Computed values

In$_{4}$Al$_{3}$P$_{7}$ in R3m by PET-MAD-S 1.6 (machine-learned potential) → bulk modulus 71 GPa
Ta$_{2}$TiIrO$_{8}$ in Imm2 by PET-OMat-S (machine-learned potential) → bulk modulus 223 GPa
ScInGa$_{2}$O$_{6}$ in P$\bar{3}$m1 by PBE → bulk modulus 173 GPa
SnSi$_{2}$Ge$_{3}$ in Cc by PET-OMat-S (machine-learned potential) → bulk modulus 61 GPa
Ga$_{6}$SeS$_{5}$ in Cm by SevenNet-l3i5+D3(BJ) (machine-learned potential) → bulk modulus 39 GPa
LiPdCu in Imma by SevenNet-0 (machine-learned potential) → bulk modulus 101 GPa
zinc-blende GaAs in F-43m by PBE → bulk modulus 62 GPa [measured: bulk modulus 76 GPa (polycrystal, 298 K)]
H$_{2}$FeO$_{2}$ in P$\bar{3}$m1 by r2SCAN+rVV10 → bulk modulus 62 GPa